DFT results

r2SCAN+U run on SrMnO2I (Cmcm), at 600 K finished: a-axis lattice thermal conductivity = 1.6 W m⁻¹ K⁻¹, lattice contribution to the b-axis thermal conductivity = 0.60 W m⁻¹ K⁻¹, lattice thermal conductivity along the c axis = 4.0 W m⁻¹ K⁻¹
DFT (r2SCAN) run on Sr2Cu3O4Br2 (I4/mmm), at 300 K finished: median phonon group velocity (heat-carrying modes, minimum-κ direction) = 1.7 km s⁻¹, median relaxation time of heat-carrying phonons along the lowest-κ direction = 23 ps
DFT (r2SCAN) run on CuSnF6 (P-1) finished: Cu RMS displacement per axis at 298 K = 0.097 Å, Sn RMS displacement per axis at 298 K = 0.091 Å, F RMS displacement per axis at 298 K = 0.126 Å
DFT (r2SCAN) run on V (Pmma) (remark: has imaginary modes; without LO-TO splitting) finished: top zone-centre optical mode = 292 cm-1
DFT (r2SCAN) run on SrSn4 (Cmcm) finished: dν/dP of the highest-wavenumber mode = 3.5 cm-1/GPa, −d ln ω_max/d ln V = 1.00, minimum Grüneisen coefficient of vibrational modes with wavenumbers of at least 50 cm-1 = 0.7, volumetric elastic modulus = 44 GPa
DFT (r2SCAN) run on ErCo(CN)6 (P63/mmc) finished: vibrational contribution to the free energy at 50 K = 110 meV/atom, vibrational contribution to the free energy at 100 K = 108 meV/atom, vibrational contribution to the free energy at 200 K = 98 meV/atom, vibrational contribution to the free energy at 298 K = 81 meV/atom, vibrational contribution to the free energy at 600 K = -3 meV/atom, vibrational contribution to the free energy at 1000 K = -164 meV/atom
DFT (r2SCAN) run on As2O5 (P41212) finished: Kurtz–Perry effective second-harmonic generation coefficient dKP = 0.00 pm/V, maximum SHG coefficient d for parallel pump and harmonic polarizations = 0.00 pm/V
hybrid DFT (HSE06) run on Ba4SrHf5O15 (R-3m) finished: high-frequency dielectric constant = 4.06, n = 2.02, optical anisotropy Δn = 0.005, below-gap reflectance = 0.113, clamped-ion polarisability = 43.6 Å³ per formula unit
DFT (r2SCAN) run on Ca3TeO6 (P21/c) finished: orientation-averaged linear expansion coefficient α(300 K) = 9.0 ppm/K, mean CLTE, 300 K to 1000 K = 10.5 ppm/K, mean linear CTE at 300 K (full QHA) = 9.4 ppm/K, thermodynamic Gruneisen parameter (300 K) = 1.33, rate of pressure rise with temperature at constant volume at 300 K = 3.3 MPa/K, ΔVZP/V_static = 0.78 % of volume
DFT (r2SCAN) run on Ba4AlSbO8 (Cmmm) finished: average on-site force constant of Ba = 123 N/m, average on-site force constant of Al = 203 N/m, average on-site force constant of Sb = 567 N/m, average on-site force constant of O = 155 N/m
HSE06 + SOC run on LaInTe2 (Amm2) finished: σa/τ (undoped, 300 K) = 0.0023 ×10¹⁸ per Ω m s, σa/τ (undoped, 600 K) = 0.30 ×10¹⁸ per Ω m s, σa/τ (undoped, 900 K) = 1.8 ×10¹⁸ per Ω m s, intrinsic σ/τ along b at 300 K = 0.00087 ×10¹⁸ per Ω m s, intrinsic σ/τ along b at 600 K = 0.14 ×10¹⁸ per Ω m s, intrinsic σ/τ along b at 900 K = 1.1 ×10¹⁸ per Ω m s
r2SCAN+rVV10 run on Hg3CdS4 (I-42m) finished: Hg c-axis RMS displacement at 298 K = 0.199 Å, Hg RMS displacement ⊥ c at 298 K = 0.198 Å, Cd c-axis RMS displacement at 298 K = 0.150 Å, Cd RMS displacement ⊥ c at 298 K = 0.148 Å, S c-axis RMS displacement at 298 K = 0.141 Å, S RMS displacement ⊥ c at 298 K = 0.139 Å